| formula | symmetry | theory | result |
|---|---|---|---|
| cubic Fr₂KPbF₆ | Fm-3m, No. 225 | HSE | max. abs. magnetic moment per Pb atom (within atomic spheres) 0.19 Bohr magnetons; max. abs. magnetic moment per F atom (within atomic spheres) 0.10 Bohr magnetons |
| tetragonal Y₄PdIn₃ | P4/mmm, No. 123 | r²SCAN | shear modulus of elasticity 28.3 GPa; Young's modulus (Y) 74.6 GPa; Poisson's ratio (μ) 0.32; mass density 6.63 g/cm^3; bulk modulus (K) 68.1 GPa; universal elastic anisotropy index 1.3 |
| monoclinic K₂ScHCl₆ | C2/m, No. 12 | r2SCAN+rVV10 | average Bader volume per K atom 21.9 Å³; average Bader volume per Sc atom 9.5 Å³; average Bader volume per H atom 2.5 Å³; average Bader volume per Cl atom 32.0 Å³ |
| rhombohedral Cr₄SnSe₈ | R-3m, No. 166 | r²SCAN | Bader partial charge averaged over Cr sites 1.23 e; Bader partial charge averaged over Sn sites 1.24 e; Bader partial charge averaged over Se sites -0.77 e |
| triclinic MgCoSn₂V₃(PO₄)₆ | P1, No. 1 | HSE | computed Eg (direct) 1.85 eV; computed SOC-corrected band gap 1.84 eV |
| Pd5Au2Al | I4/mmm | r²SCAN | ratio of absorption cross-section to particle volume for a small sphere suspended in water at wavelengths of 400 to 700 nm 18 μm²/μm³; ratio of absorption cross-section to particle volume for a small sphere suspended in water at wavelengths of 700 to 1350 nm 3.7 μm²/μm³ |
| tetragonal HfNi₉Si₂ | P4/mmm, No. 123 | r²SCAN | real dielectric function ε1(633 nm) -9.8; Im(ε) at 633 nm 30 |
| monoclinic Ba₃Sr₅Cu₆Co₂O₂₄ | Cm, No. 8 | r²SCAN | Bader partial charge averaged over Ba sites 1.59 e; Bader partial charge averaged over Sr sites 1.64 e; Bader partial charge averaged over Cu sites 1.39 e; Bader partial charge averaged over Co sites 1.75 e; Bader partial charge averaged over O sites -1.03 e |